At the r2SCAN+rVV10 level, Ca2MoO4 (space group I4/mmm) (remark: doubtful: it includes the strain energy of another functional's geometry) shows an E_form of -2.8 eV atom⁻¹.

According to MACE-MPA-0 (machine-learned potential), ZrTiSi (space group Pnma) (remark: without LO-TO splitting) has a highest Γ-point phonon frequency of 339 1/cm.

According to EAM (force field), Ta6AgAu (space group Pm-3) has an incompressibility of 175 GPa.

According to r2SCAN, Y5C (space group R-3m) (-1.2% uniaxial strain along [1-100]) has an electronic density of states near the Fermi level (within about 0.2 eV) of 1.105 states/eV per atom, a strain energy per atom of 1.048 meV per atom and a uniaxial tensile stress (negative in compression) of -0.968 GPa.

According to r2SCAN, Ta2MoSiC4 (space group P3m1) has an electronic density of states near the Fermi level (within about 0.2 eV) of 0.510 states/eV per atom.

At the PBEsol level, NbTe4 (space group P4/mcc) (+1.5% biaxial strain parallel to (100), zero out-of-plane strain) shows a strain energy per atom of 3.217 meV per atom and a mean in-plane stress (negative in compression) of 1.304 GPa.

According to LDA, Ga2O2ClBr (space group Pmm2) (remark: doubtful: it includes the strain energy of another functional's geometry) has an E_form of -1.7 eV atom⁻¹.

According to LDA, Pb4GeSe3Te2 (space group R-3m) (remark: doubtful: the gap is so narrow that the bands may be inverted) has a directionally averaged hole effective mass (harmonic mean) of 0.086 m0.